When rhombohedral KV(SO4)2 (R-3) is calculated with r2SCAN+U and HSE06, the static permittivity is 7.2.
When AgCu2NbSe4 (P-42m) is calculated with r2SCAN and r2SCAN+rVV10, the static permittivity is 6.9.
When monoclinic RbGaS2 (C2/c) is calculated with r2SCAN and r2SCAN+rVV10, the static permittivity is 8.1.
We ran r2SCAN and r2SCAN+rVV10 on příbramite (CuSbSe2) and found that its static permittivity is 30.5.